First-principles data

According to HSE, Cu2ZnGa2S5 (copper zinc gallium sulfide) in Cm, No. 8 has a calculated min. direct gap of 1.756 eV.